{"formula": "bimolecular gas-phase exchange Al(C2H5)F2 + Zn(C2H5)2 → Al(C2H5)2F + Zn(C2H5)F", "xc": "CCSD(T)//ωB97X-D3(BJ)", "remark": "not checked against measurements", "enthalpy of reaction at 298 K [kJ mol⁻¹]": 88.3}
{"formula": "bimolecular gas-phase exchange BBr3 + AlI3 → BBr2I + AlBrI2", "xc": "r²SCAN-D4//ωB97X-D3(BJ)", "remark": "not checked against measurements", "enthalpy of reaction at 298 K [kJ mol⁻¹]": 5.7}
{"formula": "gas-phase conversion of TiHBr3 to TiH2Br2 via protonolysis by H2 with release of HBr", "xc": "CCSD(T)//ωB97X-D3(BJ)", "remark": "the same calculation in ωB97M-V missed its lab check on transition metals' reaction enthalpies", "enthalpy of reaction at 298 K [kJ mol⁻¹]": 195.1}
{"formula": "gas-phase oxidative addition of CH3OH to Rh(CH2CHCH2)(CO)2 to form RhH(CH2CHCH2)(CH3O)(CO)2", "xc": "CCSD(T)//ωB97X-D3(BJ)", "remark": "the same calculation in ωB97M-V missed its lab check on transition metals' reaction enthalpies; the path may end in a higher isomer of the product", "enthalpy of reaction at 298 K [kJ mol⁻¹]": 82.0}
{"formula": "bimolecular gas-phase exchange BHCl2 + AlH3 → BH2Cl + AlH2Cl", "xc": "CCSD(T)//ωB97X-D3(BJ)", "remark": "not checked against measurements", "enthalpy of reaction at 298 K [kJ mol⁻¹]": -76.4}
{"formula": "the gas-phase ligand exchange WOF4 + SiCl4 → WOClF3 + SiCl3F", "xc": "ωB97M-V//ωB97X-D3(BJ)", "remark": "not checked against measurements", "enthalpy of reaction at 298 K [kJ mol⁻¹]": -24.2, "ΔG_rxn (100 °C, 1 bar) [kJ mol⁻¹]": -32.6, "ΔG_rxn (200 °C, 1 bar) [kJ mol⁻¹]": -34.8, "ΔG_rxn (300 °C, 1 bar) [kJ mol⁻¹]": -37.0, "ΔG_rxn (400 °C, 1 bar) [kJ mol⁻¹]": -39.2}
{"formula": "gas-phase protolysis SiH(CH3)3 + CH3C(O)OH → Si(CH3)3(OC(CH3)(O)) + H2", "xc": "PW6B95-D3(BJ)//ωB97X-D3(BJ)", "enthalpy of reaction at 298 K [kJ mol⁻¹]": -95.8}
{"formula": "gas-phase conversion of RuCl4 to RuBrCl3 via protonolysis by HBr with release of HCl", "xc": "ωB97M-V//ωB97X-D3(BJ)", "remark": "this method missed its lab check on transition metals' reaction enthalpies; a ground state's spin is unsure", "enthalpy of reaction at 298 K [kJ mol⁻¹]": -17.7, "ΔG_rxn (100 °C, 1 bar) [kJ mol⁻¹]": -20.6, "ΔG_rxn (200 °C, 1 bar) [kJ mol⁻¹]": -21.3, "ΔG_rxn (300 °C, 1 bar) [kJ mol⁻¹]": -21.9, "ΔG_rxn (400 °C, 1 bar) [kJ mol⁻¹]": -22.5}
{"formula": "vapor-phase conversion of MoOCl4 and GeH3 into MoOCl3 and GeH3Cl by an abstraction mechanism", "xc": "PBE0-D3(BJ)//ωB97X-D3(BJ)", "remark": "the same calculation in ωB97M-V missed its lab check on transition metals' reaction enthalpies", "enthalpy of reaction at 298 K [kJ mol⁻¹]": -203.6}
{"formula": "gas-phase ligand exchange SiH(N(CH3)2)3 + Zn(C2H5)2 → SiH(CH2CH3)(N(CH3)2)2 + Zn(N(CH3)2)(C2H5)", "xc": "PW6B95-D3(BJ)//ωB97X-D3(BJ)", "remark": "not checked against measurements", "enthalpy of reaction at 298 K [kJ mol⁻¹]": 31.1}
{"formula": "bimolecular gas-phase exchange PtF6 + Ga(CH3)3 → Pt(CH3)F5 + Ga(CH3)2F", "xc": "CCSD(T)//ωB97X-D3(BJ)", "remark": "not checked against measurements; a large T1 diagnostic; a species has a lower, rearranged form; strong spin-orbit coupling is left out; a species is a high-lying triplet, not what would really form", "enthalpy of reaction at 298 K [kJ mol⁻¹]": -231.3}
{"formula": "the gas-phase abstraction Nb(CH3O)5 + NH2 → Nb(CH3O)4(HCHO) + NH3", "xc": "ωB97M-V//ωB97X-D3(BJ)", "remark": "this method missed its lab check on transition metals' reaction enthalpies", "enthalpy of reaction at 298 K [kJ mol⁻¹]": -60.5, "ΔG_rxn (100 °C, 1 bar) [kJ mol⁻¹]": -63.2, "ΔG_rxn (200 °C, 1 bar) [kJ mol⁻¹]": -64.0, "ΔG_rxn (300 °C, 1 bar) [kJ mol⁻¹]": -65.0, "ΔG_rxn (400 °C, 1 bar) [kJ mol⁻¹]": -65.9}